Simulation summary

- monoclinic VCrC (P21/c): r2SCAN volume 10.4 Å³ per atom